Crystal; Space group; System; Theory; Remark; Result
Rh; #225; lead at a substitutional site (Pb_Rh); r2SCAN; -; "relaxation volume (216-site supercell) 8.6 Å³; distance from the defect atom to the nearest Rh atom 2.76 Å; Bader charge of the Pb defect atom 0.60 e"
Si0.5Ge0.5(100)-(2×1) surface, each dimer atom capped by one F; -; "etch step (*Ge)2GeF2 → the surface without it + GeF2(g) (GeF2 leaving; once the site has reacted with 1 F2), cell area 1.22 nm²"; r2SCAN+rVV10; "this method missed its lab check on desorption; one random arrangement of the alloy"; "reaction energy (to the separated products) 2.25 eV; desorption energy of the gaseous product 0.87 eV"
zinc-blende AlAs; F-43m; Ba on Al's site; G0W0 from r2SCAN + r2SCAN relaxation energies; "not converged with the cell's size; not checked against measurements"; "transition level above valence band (+1/0) 0.84 eV; transition level above valence band (0/-1) 1.33 eV"
hydroxylated monoclinic HfO2(-111), with 2.3 terminal OH and 2.3 bridging OH per nm²; -; "Si atom (in C3H7Cl2Si; bonded to C and 2 Cl, and to O of the surface) of reacted Si(nPr)Cl3 (split into C3H7Cl2Si (on Hf and O) and Cl (on Hf)), coverage 0.76 per nm²"; PBEsol ΔSCF on r2SCAN+rVV10 geometries; "its lab check passed, but had no case like this; other products may be lower"; core-level Si 2p3/2 binding energy (from the vacuum level of the adsorbate-free surface, calibrated to one measured line) 107.19 eV
the aqueous oxidation of the Si-Si bond of SiH3-SiH3 (a cluster model of silicon) by H2O2 with NH3; -; 3 further explicit waters, etchant at 1 mol/L, its parts already together, multistep oxidation; DLPNO-CCSD(T)/CBS//B3LYP-D4 plus ωB97M-V/SMD solvation; this method missed its lab check; "Gibbs energy barrier at 25 °C (largest rise from the reactants or any minimum reached first) 81.6 kJ/mol; log10 of the Eyring rate per bond in s⁻¹ (25 °C, 1 mol/L of preassociated etchant) -1.5"
isolated system of one neutral germanium atom and one neutral thallium atom; -; lowest electronic state found, relative to the separated-atom limit; scalar-relativistic CCSD(T); not checked against measurements; "interaction energy (0.8 Å apart) 566.1 eV; interaction energy (0.9 Å apart) 350.4 eV; interaction energy (1 Å apart) 218.7 eV"
polar orthorhombic (Pca21) ZrO2 with Ce on 6.25% of the cation sites; -; clamped to the polar phase's (111) plane at -3% biaxial strain, in its own lowest orientation, one quasi-random Zr30Ce2O64 cell; HSE06 on r2SCAN+rVV10 geometries; not checked against measurements; calculated band gap (counting any defect levels) 4.11 eV
SiOCH model surface of methylated a-SiO2 (2.8 Si-CH3/nm², 1.4 OH/nm²); -; CF3C2H4SH adsorbed, surface cell area 1.45 nm², p = 10 Pa; transition-state theory on rev-vdW-DF2//r2SCAN+rVV10; "not checked against measurements; one patch of a glass that a learned potential made; the slab may have a lower form"; log10 of the equilibrium fractional coverage by the intact molecule, ignoring reactions (250 °C) -7.8
amorphous In-Ga-Zn-O (In:Ga:Zn = 5:1:6); -; Ga atom (bonded to 4 O at 1.85 to 1.88 Å), melt-quench model no. 3, without defects; HSE06 on r2SCAN geometries; "such values missed their lab check; a learned potential made the glass"; quadrupole coupling C_Q of ⁷¹Ga -11.4 MHz
Si-terminated PtSi(011) surface with one Si atom at 3.1 Å depth replaced by O; -; oxygen atom shifts off its nominal site on relaxing, crystal axes b < a < c; r2SCAN+rVV10 on rescaled rev-vdW-DF2 geometries; "the same calculation in rev-vdW-DF2 missed its lab check on pure metals; a whole plane shifted sideways, so it may depend on the slab's size"; "substitution energy (O taken from gaseous H2O minus H2, Si returned to solid Si) 2.27 eV; segregation energy (from the like site 5.1 Å deep, negative if this site is favored) -0.67 eV"
interstitial C at the asymmetric 52.2° grain boundary (3 -4 0)/(2 -11 10) (Σ75) in CsCl-type NiAl; -; site ranked 1 of 108 from the most stable by a learned potential, 0.81 solute atoms per nm²; r2SCAN + Landauer transport; "this method missed its lab check on pure metals' clean boundaries; may depend on the cell's size; may not be converged"; "specific resistance added to the clean boundary's 0.052 fΩ m²; specific resistance 0.775 fΩ m²; mean electron reflection probability (incident from the (3 -4 0) grain) 44.1 %; mean electron reflection probability (incident from the (2 -11 10) grain) 44.6 %; Landauer conductance per area 0.5730 ×10¹⁵ S/m²"
gas-phase dissociation Sn(dmamp)2 → Sn(dmamp) + dmamp; -; dmamp: 1-dimethylamino-2-methyl-2-propoxo; PBE0-D3(BJ)//ωB97X-D3(BJ); not checked against measurements; bond dissociation energy at 0 K 3.73 eV
Ti-doped Σ11 (113)[1-10] symmetric tilt grain boundary in fcc Al; -; lowest-energy site, one solute atom per 0.93 nm²; r2SCAN; may depend on the cell's size; "shortest Ti-Al distance from the solute 2.77 Å; Bader charge of the Ti solute 0.91 e; Voronoi volume of the Ti solute 15.6 Å³"
ZnInGaO4; R3m; B on Zn's site, ordered model, charge +1, no free-carrier scattering, 1e20 defects/cm³, averaged over directions; PBEsol (partly with r2SCAN force constants) + T-matrix and Boltzmann transport; "the same calculation in r2SCAN missed its lab check on dopants that give free carriers; the defect's scattering is probably a little low; the real, disordered material conducts heat much less well"; "lattice thermal conductivity at 300 K (free paths limited by boundaries to 20 nm) 4.48 W/(m K); lattice thermal conductivity at 300 K (free paths limited by boundaries to 100 nm) 7.45 W/(m K); lattice thermal conductivity at 300 K (free paths limited by boundaries to 1000 nm) 12.7 W/(m K)"
OH/NH-covered β-Si3N4(0001), with 6.0 OH nm⁻² and 6.0 NH nm⁻²; -; "reaction [C4H12NSi]* + Ru(tmm)(CO)3 → [C4H12NSi]Ru(tmm)(CO)2* + CO (Ru(tmm)(CO)3 = tricarbonyl(trimethylenemethane)ruthenium) at a full inhibitor layer of bis(dimethylamino)dimethylsilane (bound by SiMe2(NMe2)2 + H* → SiC4H12N* + C2H7N; 2.0 per nm²), less one molecule per cell,, supercell area of 1.50 nm²"; optB88-vdW//r2SCAN+rVV10; "not checked against measurements; an unconfirmed saddle; the slab has a lower form"; "transition-state energy (relative to the separated reactants) 1.48 eV; activation barrier (from the adsorbed state) 2.40 eV"
gas-phase reaction ReI3 → ReI2 + I; -; -; a collision-limit estimate on ωB97M-V//PBE0-D3(BJ); not checked against measurements; "log10 of an upper bound on the high-pressure rate constant in s⁻¹ (200 °C) -5.4; log10 of an upper bound on the high-pressure rate constant in s⁻¹ (300 °C) -1.8; log10 of an upper bound on the high-pressure rate constant in s⁻¹ (400 °C) 0.8"
AsH3/α-Al2O3(0001) adsorption system, fluorinated surface with 15.3 bridging fluorine atoms/nm²; -; adsorbed without dissociation, 0.73/nm²; r2SCAN+rVV10; not checked against measurements; adsorption energy (negative if bound) -0.16 eV
amorphous WO3 with 4.1 OH per nm² (a model of tungsten's native oxide); -; reaction MoO2Cl2 → MoO2Cl* + Cl*, 1.46 nm² cell; rev-vdW-DF2//r2SCAN+rVV10; "r2SCAN+rVV10 missed its lab check on barriers; one patch of a glass that a learned potential made; the saddle may be that of another motion"; "activation barrier (from the adsorbed state) 0.27 eV; transition-state energy (relative to the separated reactants) -0.27 eV"
gaseous Nb(iBu)F4; -; -; PBE0-D3(BJ); -; "dipole moment 2.21 D; HOMO energy -8.55 eV; calculated HOMO-LUMO gap 5.71 eV; zero-point energy 341.2 kJ/mol; standard entropy at 298 K 461 J/(mol K); harmonic wavenumber of the strongest infrared band 685 cm-1"
gaseous Li(iPrCp); -; -; PBE0-D3(BJ); -; "dipole moment 3.64 D; HOMO energy -5.78 eV; calculated HOMO-LUMO gap 5.01 eV; zero-point energy 443.9 kJ/mol; standard entropy at 298 K 379 J/(mol K); harmonic wavenumber of the strongest infrared band 779 cm-1"
La-doped HfO2/SiO2 on Si(001); -; "O atom (bonded to 2 Si at 1.62 to 1.73 Å with an angle of 153°; 1.7 Å from the defect's centre; at the Si/SiO2 interface at the channel's upper face) at a Si dangling bond (backed by two Si and one O) (charge -1; 0.2 Å into the Si from the Si/SiO2 interface at the channel's upper face) in a stack"; r2SCAN ΔSCF on HSE06 geometries; "atoms' shifts narrowly missed their lab check; one small model of the interface"; core-level O 1s binding-energy shift (relative to the same atom without the defect) -1.04 eV
O(2×1)/Mo(110) with threefold-hollow adsorption at θ_O = 0.5; -; "S atom (in CH3S; bonded to C, and to 3 Mo of the surface) of reacted MeSH (split into CH3S (on Mo) and H (on Mo)), areal coverage of 0.89 per square nanometer"; RPBE ΔSCF on r2SCAN+rVV10 geometries; "not checked against measurements; other products may be lower"; core-level S 2p3/2 binding-energy shift (relative to S bonded to H and C in gaseous MeSH, after adding the adsorbate-free surface's work function) -2.18 eV
Si; #227; coherent twin boundary with (111) as the twin plane, with a periodicity of 34 Å; TASK on r2SCAN geometries; "not checked against measurements; a shift away from the gap comes only from the repetition"; "calculated band gap narrowing -0.019 eV; valence band edge relative to the perfect crystal's 0.028 eV; conduction band edge relative to the perfect crystal's 0.048 eV"
HCl adsorbed on the hydroxylated (-111) surface of monoclinic ZrO2 carrying 2.3 terminal OH, 2.3 bridging OH and 2.3 H2O per nm²; -; adsorbed without dissociation, 0.75/nm²; HSE06-D3//r2SCAN+rVV10; "not checked against measurements; at best metastable, as a reacted form is lower in r2SCAN+rVV10"; adsorption energy (negative if bound) -0.46 eV